Task: estimate the PBE0-D3(BJ)//ωB97X-D3(BJ) result for the abstraction In(CH3)3(g) + CH3(g) → In(CH2)(CH3)2(g) + CH4(g) (remark: the same calculation in ωB97M-V missed its lab check on activation energies).
Answer: activation enthalpy at 298 K (from separated reactants, doublet path) 34.6 kJ/mol

Q: What does ωB97M(2)//PBE0-D3(BJ) give for the gas-phase reaction GaMe3 + HF → GaMe2F + CH4 (remark: not checked against measurements; the barrier from the reactants' complex may be much higher)?
A: The activation enthalpy at 298 K (one step, from separated reactants) is 17.1 kJ/mol.

Task: estimate the PBE0-D3(BJ)//ωB97X-D3(BJ) result for the gas-phase ligand exchange Cu(acac)2 + SiH3N(CH3)2 → Cu(N(CH3)2)(acac) + SiH3OC(CH3)(CHC(CH3)(O)) (acac: acetylacetonate) (remark: not checked against measurements; the saddle lies below the separated products).
Answer: activation enthalpy at 298 K (from separated reactants, doublet path) 72.8 kJ/mol

Q: What does CCSD(T)//PBE0-D3(BJ) give for the gas-phase reaction Si(OMe)3(OiPr) → Si(OH)(OMe)3 + propene (remark: not checked against measurements)?
A: The activation enthalpy at 298 K (one step) is 254.6 kJ/mol.

Q: What does r²SCAN-D4//PBE0-D3(BJ) give for the gas-phase reaction MgCp2 + NH3 → MgCp(NH2) + CpH (remark: not checked against measurements; the saddle lies below the separated products; the barrier from the reactants' complex may be much higher)?
A: The activation enthalpy at 298 K (one step, from separated reactants) is 73.3 kJ/mol.

Task: estimate the CCSD(T)//ωB97X-D3(BJ) result for the vapor-phase conversion of MoO2Br2 and SiCl4 into MoO2BrCl and SiBrCl3 by exchange of ligands (remark: not checked against measurements; its basis overbinds saddles with such heavy atoms, so the barrier is probably too low).
Answer: activation enthalpy at 298 K (from separated reactants, singlet path) 126.6 kJ/mol

Task: estimate the optB88-vdW//PBE0-D3(BJ) result for the gas-phase reaction Al(C2H5)2(EtCp) → AlH(C2H5)(EtCp) + C2H4 (remark: the same calculation in ωB97M-V missed its lab check on main-group barriers).
Answer: activation enthalpy at 298 K (one step) 132.6 kJ/mol

Q: What does PBE0-D3(BJ)//ωB97X-D3(BJ) give for the gas-phase protolysis RhCp(CO)2 + HI → RhI(CO)2 + CpH (remark: the same calculation in ωB97M-V missed its lab check on activation energies)?
A: The activation enthalpy at 298 K (from separated reactants, singlet path) is 72.4 kJ/mol.

Q: What does ωB97M-V give for the gas-phase reaction BiH2(iPr) → BiH3 + propene (remark: not checked against measurements)?
A: The activation enthalpy at 298 K (one step) is 224.9 kJ/mol, the Gibbs energy of activation at 298 K and 1 bar (one step) is 223 kJ/mol, the Gibbs energy of activation at 500 K and 1 bar (one step) is 222 kJ/mol, the Gibbs energy of activation at 700 K and 1 bar (one step) is 221 kJ/mol and the activation entropy at 298 K and 1 bar (one step) is 6 J/(mol K).

Task: estimate the r²SCAN-D4//PBE0-D3(BJ) result for the gas-phase reaction Mo(OtBu)6 + NH3 → Mo(NH2)(OtBu)5 + tBuOH (remark: not checked against measurements; the barrier from the reactants' complex may be much higher).
Answer: activation enthalpy at 298 K (one step, from separated reactants) 172.3 kJ/mol

Q: What does PBE0-D3(BJ)//ωB97X-D3(BJ) give for the gas-phase protolysis IrCp(CO)2 + CH3OH → Ir(CH3O)(CO)2 + CpH (remark: the same calculation in ωB97M-V missed its lab check on activation energies; the saddle lies below the separated products)?
A: The activation enthalpy at 298 K (from separated reactants, singlet path) is 85.2 kJ/mol.

Q: What does rev-vdW-DF2//PBE0-D3(BJ) give for the gas-phase reaction CH3CH(CH3)OH → CH3CHCH2 + H2O (remark: the same calculation in ωB97M-V missed its lab check on main-group barriers)?
A: The activation enthalpy at 298 K (one step) is 229.7 kJ/mol.

Q: What does ωB97M-V//PBE0-D3(BJ) give for the gas-phase reaction AsH2(OEt) → AsH + EtOH (remark: not checked against measurements; the products need a change of spin)?
A: The activation enthalpy at 298 K (one step) is 211.7 kJ/mol, the Gibbs energy of activation at 298 K and 1 bar (one step) is 210 kJ/mol, the Gibbs energy of activation at 500 K and 1 bar (one step) is 208 kJ/mol and the Gibbs energy of activation at 700 K and 1 bar (one step) is 207 kJ/mol.

Task: estimate the CCSD(T)//ωB97X-D3(BJ) result for the gas-phase reaction HCl + Si(OH)(OSiH3)3 → H2O + SiCl(OSiH3)3 (second reactant: a molecular model of a lone silanol; surface modeled: silica) (remark: not checked against measurements).
Answer: activation enthalpy at 298 K (from separated reactants, singlet path) 89.6 kJ/mol

Q: What does PW6B95-D3(BJ)//ωB97X-D3(BJ) give for the insertion reaction WOF4 + SiCl2 → WO(SiCl2F)F3 in the gas phase (remark: the same calculation in ωB97M-V missed its lab check on activation energies)?
A: The activation enthalpy at 298 K (from separated reactants, singlet path) is -18.1 kJ/mol.

Q: What does ωB97M-V//PBE0-D3(BJ) give for the gas-phase reaction Ti(iBu)(NMe2)3 → TiH(NMe2)3 + Me2C=CH2 (remark: not checked against measurements)?
A: The activation enthalpy at 298 K (one step) is 136.5 kJ/mol, the Gibbs energy of activation at 298 K and 1 bar (one step) is 139 kJ/mol, the Gibbs energy of activation at 500 K and 1 bar (one step) is 140 kJ/mol and the Gibbs energy of activation at 700 K and 1 bar (one step) is 141 kJ/mol.

Task: estimate the r²SCAN+rVV10//PBE0-D3(BJ) result for the gas-phase reaction Al(CH3CH(CH3)O)(CH3)2 → Al(CH3)3 + CH3CHO (remark: the same calculation in ωB97M-V missed its lab check on main-group barriers; the saddle lies below the separated products).
Answer: activation enthalpy at 298 K (one step) 140.8 kJ/mol

Task: estimate the ωB97M(2)//PBE0-D3(BJ) result for the gas-phase reaction CoBr2 + H2 → CoHBr + HBr (remark: not checked against measurements; the saddle lies below the separated products; oxidative addition wasn't searched).
Answer: activation enthalpy at 298 K (one step, from separated reactants) 145.4 kJ/mol

Q: What does PBE0-D3(BJ) give for the gas-phase reaction Zr(OiPr)4 + H2O → Zr(OH)(OiPr)3 + iPrOH (remark: not checked against measurements; the saddle lies below the separated products; the reactants first form a complex; the barrier from the reactants' complex may be much higher)?
A: The activation enthalpy at 298 K (one step, from separated reactants) is -15.8 kJ/mol and the activation entropy at 298 K and 1 bar (one step, from separated reactants) is -195 J/(mol K).

Task: estimate the PBE0-D3(BJ)//ωB97X-D3(BJ) result for the reaction of BCl3 with HN(CH3)2 to form BCl2N(CH3)2 and HCl in the gas phase (remark: the same calculation in ωB97M-V missed its lab check on activation energies).
Answer: activation enthalpy at 298 K (from separated reactants, singlet path) -15.6 kJ/mol

Task: estimate the ωB97M(2)//PBE0-D3(BJ) result for the gas-phase reaction SiH3(NMe2) + NH3 → SiH3(NH2) + HNMe2 (remark: not checked against measurements; the barrier from the reactants' complex may be much higher).
Answer: activation enthalpy at 298 K (one step, from separated reactants) 108.6 kJ/mol

Task: estimate the ωB97M(2)//PBE0-D3(BJ) result for the gas-phase reaction BH2(NHMe) → BH + MeNH2 (remark: not checked against measurements; the saddle lies below the separated products; the program warned about an electronic state).
Answer: activation enthalpy at 298 K (one step) 451.7 kJ/mol

Q: What does ωB97M-V//PBE0-D3(BJ) give for the gas-phase reaction Hf(NEt2)4 → HfH(NEt2)3 + EtN=CHMe (remark: not checked against measurements)?
A: The activation enthalpy at 298 K (one step) is 163.5 kJ/mol, the Gibbs energy of activation at 298 K and 1 bar (one step) is 169 kJ/mol, the Gibbs energy of activation at 500 K and 1 bar (one step) is 170 kJ/mol and the Gibbs energy of activation at 700 K and 1 bar (one step) is 171 kJ/mol.

Q: What does PBE0-D3(BJ) give for the gas-phase reaction Sn(NEtMe)4 + NH3 → Sn(NH2)(NEtMe)3 + HNEtMe (remark: not checked against measurements; the barrier from the reactants' complex may be much higher)?
A: The activation enthalpy at 298 K (one step, from separated reactants) is 26.5 kJ/mol and the activation entropy at 298 K and 1 bar (one step, from separated reactants) is -172 J/(mol K).